Simulation summary

CaCdCl6In2 [R3] by DFT (LDA) => mean electron effective mass 0.85 electron masses
AsCSc3 [Cmcm] by DFT-HSE06 => density of states within about 0.2 eV of the Fermi level 0.466 states/eV per atom
BTe [Fmm2] by DFT-r2SCAN => onset of strong absorption (10 per μm) 3.158 eV, reflectance at 589 nm 27.44 %, refractive index at 589 nm 3.200, extinction coefficient at 589 nm 0.000, refractive index at 193 nm 1.864, extinction coefficient at 193 nm 2.685
S4Se2VW2 [P3m1], spins alternating (10-10) planes by r2SCAN+D3(BJ) => density of states within about 0.4 eV of the Fermi level 0.183 states/eV per atom, largest spin moment on one atom 0.460 μB
MoNi [Pm-3m] by mBEEF => volume 13 Å³ per atom
Br2O4Pb2SnTe [Amm2], +2.4% biaxial strain in the (100) plane by PET-OMat-S (machine-learned potential) => energy relative to the unstrained cell 5.711 meV/atom, mean in-plane stress, positive in tension 1.700 GPa
Al2Ga4PSb5 [P3m1] by PET-OMAD-S (machine-learned potential) => volume 27 Å³ per atom
NiO6ReSr2 [Fm-3m] by optB86b-vdW+U => net magnetic moment 0.3 μB per atom
Hf3V5Zn2 [Amm2] by DFT-PBEsol => net magnetic moment 0.1 μB per atom
VTe2 [P63mc] by MACE-MPA-0 (machine-learned potential) (remark: doubtful: it includes the strain energy of another functional's geometry) => formation energy -0.3 eV per atom
C2H6Hg [P21/c], at 1.5 GPa by r2SCAN+D3(BJ) => mean electron effective mass 0.83 electron masses
Sc3In2Ga2N7 [R3m] by MACE-MPA-0 (machine-learned potential) => elastic constant C44 74.41 GPa, Poisson's ratio (Hill average) 0.294, longitudinal speed of sound in a polycrystal 6.871 km/s, transverse speed of sound in a polycrystal 3.712 km/s, elastic Debye temperature 548.5 K
Al2S2Se3 [Cm] by HSE06+D3(BJ) => theoretical smallest direct gap 2.203 eV
MoNiTi2 [Fm-3m] by RPA@r2SCAN => formation energy -0.2 eV per atom
ordered Cd0.75Zn0.25S0.75Te0.25 [P3m1], +2% uniaxial strain along [11-20], other dimensions held by DFT-HSE06 => theoretical band gap 0.6 eV
C5H5BO4 [P21/c], +2.4% biaxial strain in the (001) plane, other dimensions held by r2SCAN+D3(BJ) => hole mass (harmonic mean over directions) 2.607 m_e
Ag2I6Te [R-3] by optB88-vdW => volume 37 Å³ per atom
GaGeV4 [P4/mmm] by PET-MAD-S 1.6 (machine-learned potential) (remark: without LO-TO splitting) => highest zone-center phonon frequency 320 cm⁻¹
platinum monoxide (PtO) [P4_2/m] by DFT (LDA) (remark: doubtful: it includes the strain energy of another functional's geometry) => formation energy -0.4 eV per atom [measured: PtO (P42/mmc): formation enthalpy = -71.2 kJ/mol (298 K)]
indium(III) phosphide (InP), +2.25% shear strain between [001] and [110] by GFN1-xTB (tight binding) => energy relative to the unstrained cell 1.391 meV/atom, shear stress 0.754 GPa
AlPd2Pt [P4/mmm], on the lattice of PtPd2In by PET-OMat-S (machine-learned potential) => bulk modulus 109 GPa
NiPtTa6 [Pm-3] by DFT-r2SCAN => volume 17 Å³ per atom
monoclinic silver(I) carbonate, +1.5% uniaxial strain along [100] by DD-r2SCANH => theoretical smallest direct gap 3.320 eV
N2OTaY [Fmmm], on the lattice of LaTaN2O by DFT-PBEsol => hole mass (harmonic mean over directions) 0.343 m_e
CoGaMnTi [F-43m], -2.4% biaxial strain in the (001) plane by DFT-PBEsol => orbital moment of the most magnetic element 0.041 μB, energy relative to the unstrained cell 13.14 meV/atom, mean in-plane stress, positive in tension -7.135 GPa
PrAg7O12 [Im-3], +1.5% uniaxial strain along [110] by DFT-PBEsol => density of states within about 0.4 eV of the Fermi level 0.347 states/eV per atom, energy relative to the unstrained cell 0.996 meV/atom, uniaxial stress, positive in tension 1.888 GPa
AgCuGeHgSe4 [Ama2] by PET-OMat-S (machine-learned potential) => shear modulus (Hill average) 12.53 GPa, Young's modulus (Hill average) 34.54 GPa, highest zone-centre vibration of the computed cell 213.9 cm⁻¹, energy relative to the I-4 order 59.72 meV/atom, Poisson's ratio (Hill average) 0.379, longitudinal speed of sound in a polycrystal 3.251 km/s
ordered IrAsTe0.75Se0.25 [R3] by DFT-r2SCAN => mean electron effective mass 0.37 electron masses
CCoSc [P4_2/mmc], spins alternating (001) planes by DFT (LDA) => density of states within about 0.4 eV of the Fermi level 0.673 states/eV per atom
CsInBr3 [R-3] by DFT-r2SCAN => hole mass (harmonic mean over directions) 0.606 m_e
C5FeO5 [C2/c], at 1 GPa by HSE06+D3 (remark: doubtful) => hole mass (harmonic mean over directions) 5.709 m_e
ScSeY [P4/nmm] by DFT-PBEsol (remark: without LO-TO splitting) => highest zone-center phonon frequency 299 cm⁻¹